Calculated properties

We ran r²SCAN+rVV10 with HSE06 band edges on interstitial Cd in ordered Hg0.25Cd0.75S in P-43m (in the growth that favours it most) (remark: further charges may be stable) and found that its E_f(q = +2, E_F = E_VBM) is -0.45 eV, its E_f(q = +1, E_F = E_VBM) is 1.15 eV and its E_f(q = 0, E_F = E_VBM) is 2.80 eV. We ran r²SCAN+rVV10 with HSE06 band edges on a vacant Ti site in Pb2Ti3O8 in C2/m (site 4h at 0 0.26 0.5, in the growth that favours it most) (remark: further charges may be stable) and found that its E_f(q = +2, E_F = E_VBM) is 3.69 eV, its E_f(q = +1, E_F = E_VBM) is 4.06 eV, its E_f(q = 0, E_F = E_VBM) is 4.26 eV, its E_f(q = -1, E_F = E_VBM) is 4.37 eV, its E_f(q = -2, E_F = E_VBM) is 4.59 eV and its E_f(q = -3, E_F = E_VBM) is 5.30 eV. When Mg on Ho's site in Ba2Ho(BO3)2Cl in P21/m (in the growth that favours it most) is calculated with r²SCAN with HSE06 band edges (remark: further charges may be stable), the E_f(q = 0, E_F = E_VBM) is 1.54 eV and the E_f(q = -1, E_F = E_VBM) is 3.03 eV. We ran r²SCAN+rVV10 with HSE06 band edges on a S-on-Si antisite in GeSiS3 in P2_1/c (in the growth that favours it most) and found that its E_f(q = -4, E_F = E_VBM) is 11.32 eV.